First-principles data

Compound & Space group & System & Theory & Result & expt. \\
\hline
CsCl-type RuSi & Pm-3m & - & PBE & density 8.47 g/cm³; energy above competing phases 6 meV/atom; cohesive energy 6.29 eV/atom; states at Fermi level 0.14 per eV per atom & density 8.5 g/cm³ (β, B2) \\
tetragonal GeLi$_2$O$_4$Zn & I$\bar{4}$ & - & HSE06 & computed least direct gap 5.03 eV & - \\
orthorhombic MgSiN2 & Pna21 & - & r2SCAN+U, scaled to measurement & energy of Mn²⁺'s emission from r2SCAN+U 2.20 eV & - \\
BaY2PtO5 & P4/mbm & - & r2SCAN & density 7.78 g/cm³; energy above competing phases 8 meV/atom; cohesive energy 6.31 eV/atom & - \\
Ba3TiTe5 & Imm2 & (100) surface & r2SCAN+rVV10 & surface energy 0.56 J/m² & - \\
La2Ti2O7 & Cmc21 & - & r2SCAN, with faces that a learned potential relaxed and DFT didn't & formation energy of a 5 nm particle, from slabs that a learned potential relaxed and DFT didn't -3.503 eV per atom & - \\
monoclinic Be$_7$Se$_2$Te$_5$ & P2$_1$ & - & HSE06 & volume 20.7 Å³ per atom & - \\
rhombohedral BrGdS & R$\bar{3}$m & - & r2SCAN+rVV10 & energy of formation -2.22 eV per atom & - \\